Simulation summary

HSE06 run on Sc2TiB6 (P-31m, #162), zirconium-for-scandium substitution, 1 in 12 finished: density of electronic states g(E) within roughly 0.4 eV on either side of the Fermi level = 0.208 states/eV per atom
r²SCAN run on FePd6Hg (P4/mmm) finished: atomic volume = 15.3 Å3/atom